## CrB-type nickel monoboride, +3% shear deformation between [010] and [100]
LDA (VWN) results
near-Fermi-level density of states (DOS, window half-width ≈ 0.2 eV): 0.290 states/eV per atom
mean Fermi velocity ⟨v$_F$⟩: 4.448 10⁵ m/s

## LaZnPO in P4/nmm
PET-OMAD-S (machine-learned potential) results
average volume per atom: 17.5 Å3/atom